InWO4F (space group C2/m, No. 12) was studied in r²SCAN, where its r²SCAN energy gap without spin-orbit interaction equals 5.03 eV.
Within r²SCAN, Gd4Hf3O12 (space group P-1) is found to have a Gd 5d orbital occupancy per atom of 1.2, a VBM-referenced center of mass of the occupied Gd 5d partial DOS of -2.56 eV, a Gd 4f orbital occupancy per atom of 7.1, a VBM-referenced center of mass of the occupied Gd 4f partial DOS of -1.93 eV, a Hf 5d orbital occupancy per atom of 1.7 and a VBM-referenced center of mass of the occupied Hf 5d partial DOS of -3.01 eV.
EuRuGeSi (space group P21/m) was studied in r²SCAN, where its mean atomic volume equals 19.1 Å³ per atom.
Within r²SCAN+rVV10, K2AgBaBr5 (space group Cmc21, No. 36) is found to have an Ag–Br nearest-neighbor distance of 2.61 Å, a Ba–Br nearest-neighbor distance of 3.16 Å and a K–Br nearest-neighbor distance of 3.29 Å.
Within r²SCAN, Ba2Au5Ga2 (space group P4/mmm, No. 123) is found to have an electronic density of states N(E_F) with SO coupling of 0.31 per eV per atom.
SrO2 (space group I4/mmm) was studied in r²SCAN, where its in-plane electron effective mass m*_ab equals 0.46 mₑ and its c-axis electron effective mass equals 1.7 mₑ.
Cs2PuF6 (space group P-3m1, No. 164) was studied in r²SCAN+U, where its magnitude of the Pu spin magnetic moment with spin-orbit coupling equals 3.36 μB and its net spin moment with SOC equals 3.86 μB per formula unit.
Within r²SCAN, GdOCl (gadolinium oxide chloride) (space group P4/nmm, No. 129) is found to have an electron DOS effective mass of 2.8 mₑ, an effective density of states in the conduction band at 300 K of 1.2e+20 cm⁻³, an energy offset of the next same-spin conduction band of 0.11 eV, a m_h of 2.2 mₑ, a m*_DOS,h of 6.9 mₑ and an effective valence band density of states (300 K) of 4.5e+20 cm⁻³.
Within r²SCAN+rVV10, Ag3TeSe3Cl (space group R3m) is found to have a formation enthalpy of -0.20 eV/atom.
Rb2NaCrCl6 (space group Fm-3m, No. 225) was studied in HSE06, where its calculated direct gap E_g^dir equals 3.90 eV.
Within r²SCAN+rVV10, C8H10N16O5 (space group C2/c, No. 15) is found to have a H–O nearest-neighbor distance of 0.97 Å, a H–N nearest-neighbor distance of 1.01 Å, an O–N nearest-neighbor distance of 1.24 Å, a nearest-neighbour spacing d(N–N) of 1.31 Å and a C–N nearest-neighbor distance of 1.32 Å.
Within r²SCAN, Sc8P3NSe3 (space group R-3m, No. 166) is found to have a L* of 59, a CIELAB red-green coordinate a* of 5, a b* coordinate in CIELAB colour space of -6 and a metric chroma C*_ab of 8.
Within r²SCAN, TiV4Mo3 (space group P4/mmm, No. 123) is found to have a stiffness matrix element C11 of 245 GPa, a stiffness matrix element C12 of 177 GPa, a stiffness matrix element C13 of 135 GPa, a stiffness matrix element C33 of 314 GPa, a stiffness matrix element C44 of 22.4 GPa and a stiffness matrix element C66 of 97.9 GPa.
BaPtAu11 (space group C2/m) was studied in r²SCAN, where its principal component of the electric field gradient at the barium site equals -2.43 ×10²¹ V/m², its η of the EFG at Ba equals 0.20, its magnitude of e²qQ/h at the Ba site equals 13.9 MHz and its highest zero-field quadrupole resonance frequency of the Ba nuclei equals 6.99 MHz.
Within r²SCAN, La2YSi2 (space group P4/mbm, No. 127) is found to have a J_s of 0.082 T and a spin polarization at E_F of 13 %.
KTiCl4 (space group C2/c) was studied in r²SCAN+U+rVV10, where its Curie temperature equals 2.4 K, its mean-field critical temperature equals 7.7 K, its paramagnetic Curie–Weiss temperature equals 7.7 K, its magnon bandwidth W equals 9.4 meV, its spin wave stiffness D equals 6.1 meV Å² and its micromagnetic exchange stiffness equals 0.01 pJ/m.